Calculated properties

amorphous InGaZnO4 (cooled at 270 K/ps), O atom (neighbours Zn at 2.05 Å (which has 4 O), In at 2.13 Å (5 O), In at 2.14 Å (5 O), In at 2.24 Å (5 O)), defect-free, quenched sample 8, 1 eV broadening, energy scale calibrated to ZnO's measured peak; r2SCAN with half a core hole (remark: such values missed their lab check; a learned potential made the glass); onset energy of the oxygen K-edge NEXAFS spectrum at the 0.25 Mb level: 531.72 eV; E_centroid (O K-edge XAS, 528–548 eV): 538.16 eV; O K-edge NEXAFS peak position (1st of 3): 533.5 eV; energy of the 2nd of 3 peaks in the O K-edge XANES: 537.9 eV; position of the 3rd of 3 oxygen K-edge X-ray absorption peaks: 542.8 eV
gaseous InH2Cl, name: chlorodihydridoindium; G0W0@ωB97X-D3(BJ)//ωB97X-D3(BJ); EB of occupied level 1 (numbered from the HOMO, degenerate levels grouped): 10.8 eV
clean (001) face of ZrO2 in the monoclinic phase, etch step *ZrF + HF(g) → *ZrF-F + H (on 1 O), where F is shared with Zr (HF splitting its H-F bond; once the site has reacted with 1 HF), 1.07 nm² cell; r2SCAN+rVV10 (remark: the surface is metastable, as it has a lower form); bond length d_Zr–F in the product for the bond formed in the reaction: 2.16 Å
interstitial H near the Al2O3/In0.5Ga0.5As(110) interface, 0.2 Å into the amorphous Al2O3 from interface 2, the lower (110) face of In0.5Ga0.5As against Al2O3, bonded to 1 As at charge +1, bonded to 1 Al + 1 Ga at charge -1, Fermi level at the VBM of In0.5Ga0.5As, against H2 molecules; HSE06 hybrid DFT (remark: one site in one model; the H stays a proton, with its electrons on the stack's own atoms; not checked against measurements); formation energy of the defect with charge q = 0: 0.77 eV
Co(CH2CHCH2)(CO)3* → Co(CH2CHCH)(CO)3* + H* over Si-terminated CoSi2(111) in the presence of 6.1 CH2CHCH2 per nm², 1.49 nm² cell; RPBE//rev-vdW-DF2 (remark: the surface itself rearranges); energy of the activated complex relative to the reactant in the gas phase: 3.87 eV
amorphous In-Ga-Zn oxide (In:Ga:Zn = 3:1:1), Zn atom (bonded to 4 O at 1.95 to 2.00 Å), defect-free, quenched sample 6; r2SCAN meta-GGA (remark: such values missed their lab check; a learned potential made the glass); zinc-67 quadrupolar coupling C_Q: -15.4 MHz; EFG asymmetry parameter η: 0.60
amorphous indium gallium zinc oxide with an atomic ratio of In:Ga:Zn = 10:1:1, O atom (bonded to 2 In and 1 Ga; 3.68 Å from the defect) at an O vacancy holding one H (charge -1; as H on metal; the missing O was bonded to 3 In and 1 Ga; nearest metals In at 1.8 Å, Ga at 1.9 Å, In at 2.4 Å, In at 2.8 Å and In at 3.4 Å); LAK on r2SCAN geometries (remark: such values missed their lab check; a learned potential made the glass; it may ionize in a larger cell; metals trap two of the electrons, and in HSE06 such forms are almost never as stable as charge +1); nuclear quadrupole coupling constant C_Q of ¹⁷O: 4.97 MHz
Fe at the coincidence interface of Cu(111) with Ru(0001), one solute atom per 0.72 nm², matched at 13:12 surface cells, rotated by 16.1°, Ru strained by -2.7% and -2.7%; r2SCAN meta-GGA (remark: this method missed its lab check; an idealized interface, with no sites tried inside the Ru; the conductor would break within itself first); Rice-Wang strengthening energy per solute atom (positive = strengthening, negative = embrittling), solute remaining on the Cu surface: 0.38 eV; work of separation with solute minus that without, per area (solute on the Cu side of the fracture): 0.08 J/m^2
interstitial Cu atom in the vicinity of the a-SiO2/a-InGaZnO4 interface, 0.2 Å into the amorphous InGaZnO4 from interface 2, bonded to 4 O at charge +3, bonded to 2 O at charge +1; TASK (remark: one site in one model; one charge is only metastable; the glass itself may hold the carrier; not converged with the cell's size); Fermi level above the amorphous InGaZnO4 VBM at which charge states +3 and +2 have equal formation energy: -0.33 eV
wurtzite ZnO with Cd on 25% of the cation sites, (0001) film at -3% biaxial strain, one quasi-random Zn36Cd12O48 cell, uniform polarization reversal through the layered hexagonal structure; r2SCAN+rVV10 (remark: not checked against measurements); polarization switching barrier: 351.0 meV per formula unit; energy offset of the reversed-polarization state from the starting state, without dopant migration: 1.0 meV per formula unit; ferroelectric polarization Ps along c, half of the total reversal 2P_s: 93.2 μC cm⁻²
W(110) (clean surface), C atom (bonded to H and 2 C, and to 2 W of the surface) of intact adsorbed RuCp2, coverage 0.88 per nm²; r2SCAN+rVV10 (remark: partly dissociated, with a bond stretched by over 18%); internuclear distance of the carbon-hydrogen bond: 1.09 Å; shortest C–C bond length: 1.48 Å; largest bond length d(C–C): 1.57 Å; minimum adsorbate–substrate bond length d(C–W): 2.29 Å; longest C–W(surf) bond length: 2.38 Å; vertical position with respect to the top non-H surface atom prior to adsorption: 1.9 Å
m-HfO2, Sn–Al complex (Sn_Hf–Al_Hf), charge 0, spin 1/2, about C1 symmetry, nucleus: O with 1 Al at 1.85 Å and 2 Hf at 2.04 to 2.13 Å, 2.64 Å from the atom with the most spin; HSE06 hybrid DFT (remark: a lower, rearranged state exists); a_iso(¹⁷O): -6.80 MHz; ¹⁷O dipolar hyperfine coupling T (A∥ = a_iso + 2T): -6.06 MHz; ¹⁷O quadrupolar coupling constant CQ: -1.11 MHz; EFG asymmetry parameter η: 0.41; net spin within the atom's Voronoi cell: 0.033 electrons; net s-electron spin within the atom's projector augmented-wave sphere: 0.001 electrons
non-crystalline In-Zn oxide of metal composition In:Zn = 1:1, O atom (bonded to 2 In and 1 Zn at 1.94 to 2.23 Å), defect-free, quenched sample 7; HSE06 on r2SCAN geometries (remark: such values missed their lab check; a learned potential made the glass); nuclear quadrupole coupling constant C_Q of ¹⁷O: -5.56 MHz
bare Cu(110), reaction SiH2Cl2 → SiH2Cl* + Cl* (dissociative adsorption), 1.08 nm² cell; r2SCAN+rVV10 (remark: this method missed its lab check on barriers; a lower path may exist; other bonds change too); ΔE‡_rev: 1.11 eV
rhombohedral perovskite AlLaO3, vacancy–F complex (Vac_La–F_O), charge -2, atom: Al with 5 O at 1.86 to 1.91 Å and 1 F at 1.98 Å, 2.0 Å from the defect; PBEsol ΔSCF on r2SCAN geometries (remark: such values missed their lab check, which had only other elements); Al 2p core-level binding energy shift from the defect-free crystal: 0.13 eV
wurtzite ZnO (P63mc), Rh on Zn's site, charge 0, spin 3/2, about C3v symmetry, nucleus: Zn with 4 O at 1.96 to 1.98 Å, 3.27 Å from the atom with the most spin, mean of 6 alike; HSE06 hybrid DFT (remark: the isotropic part lacks core polarization); ⁶⁷Zn principal hyperfine coupling constant (smallest in magnitude): -0.58 MHz; intermediate-magnitude principal value of the ⁶⁷Zn hyperfine tensor: -0.72 MHz; ⁶⁷Zn principal hyperfine coupling constant (largest in magnitude): -1.21 MHz
CuCl (110), reaction Cu* + N2H4(g) → Cu(N2H4)* at a top Cu atom (originally bonded to 3 Cl), 1.60 nm² cell; rev-vdW-DF2//r2SCAN+rVV10 (remark: not checked against measurements; the whole slab distorted, so it may not be the real surface); energy change on ligand uptake: -0.94 eV
Al(100) + 9.4 I/nm² (adsorbed on the bare surface), reaction I(g) → I(surface), 1.27 nm² cell; r2SCAN+rVV10 (remark: this method missed its lab check; a rebuilt layer, which a real surface needn't reach); cumulative average reaction energy up to this coverage, starting from zero: -2.50 eV
thermal ALD of Ir on Ir(111) from Ir(CH2CHCH2)(CO)3, then CH3CH2I, then H2, doses: 10 Pa for 2 s then 100 Pa for 10 s then 100 Pa for 10 s, with 5 s purges; a mean-field microkinetic model on optB88-vdW//rev-vdW-DF2 (worse than guessing on published processes) (remark: this model missed its lab check; the model has no sink for the precursor's carbon, so any that stays limits growth; self-limited growth, with solid C favoured; growth that counts as self-limited may still rise with the dose); net Ir gain per ALD cycle at a substrate temperature of 200 °C: 4.6 atoms/nm²
aqueous Ti(OH)3-OTi(OH)3 + NH3 reaction (Ti–O cleavage, TiO2 cluster model), 3 further explicit waters, etchant at 1 mol/L, a path on which the metal first binds the new group; LC-ωPBE-D3(BJ)/SMD//B3LYP-D4 (remark: this method missed its lab check; includes the metal's uptake of water; the metal may hold too few waters; forms with a further bridge, which can be much lower, were left out); G(intermediate) − G(separated reactants) at 25 °C (bond intact, new non-aqua ligand on the metal): 2.9 kJ mol⁻¹; G(TS2) − G(separated reactants) for the Ti–O bond-breaking step at 25 °C: 32.6 kJ mol⁻¹
gaseous SnMe(NH2)3, name: triamido(methyl)tin; binary-encounter-Bethe (BEB) theory on G0W0 levels//ωB97X-D3(BJ) (remark: not checked against measurements); electron-impact total ionization cross section (TICS) at 70 eV: 15.9 Å²; electron-impact total ionization cross section (TICS) at 100 eV: 15.3 Å²; electron-impact total ionization cross section (TICS) at 200 eV: 12.0 Å²; electron-impact total ionization cross section (TICS) at 500 eV: 6.99 Å²; electron-impact total ionization cross section (TICS) at 1000 eV: 4.21 Å²
amorphous In2O3, O atom (neighbours In at 2.11 Å (which has 6 O), In at 2.11 Å (6 O), In at 2.27 Å (6 O), In at 2.64 Å (6 O)), defect-free, quenched sample 5, 1 eV broadening, energy scale calibrated to ZnO's measured peak; LAK with a full core hole on r2SCAN geometries (remark: such values missed their lab check; a learned potential made the glass); onset energy of the oxygen K-edge NEXAFS spectrum at the 0.25 Mb level: 531.15 eV; E_centroid (O K-edge XAS, 528–548 eV): 538.11 eV; O K-edge NEXAFS peak position (1st of 4): 532.8 eV; energy of the 2nd of 4 peaks in the O K-edge XANES: 535.6 eV; position of the 3rd of 4 oxygen K-edge X-ray absorption peaks: 539.7 eV; O K-edge XAS peak position (4th of 4 peaks): 543.5 eV
protolytic elimination of CH4 from Sn(CH3)4 + HBr to form Sn(CH3)3Br in the gas phase; CCSD(T)//ωB97X-D3(BJ) (remark: the same calculation in ωB97M-V missed its lab check on activation energies; its basis overbinds saddles with such heavy atoms, so the barrier is probably too low); 298 K activation enthalpy for the singlet channel measured from the separated-reactant asymptote: 80.7 kJ mol⁻¹
cubic C (Fd-3m), substitutional Tc impurity (Tc_C), net spin 2 μB at charge +1 and 1 μB at charge 0; HSE06 hybrid DFT (remark: such energies were too low in their lab check); Eem^vert (e⁻ capture, initial q = +1): 4.05 eV; vertical photoionization energy for electron emission from charge state 0: 4.13 eV; vertical emission energy for radiative hole capture at charge state 0: 1.17 eV; vertical valence-band-to-defect transition energy, initial charge +1: 1.25 eV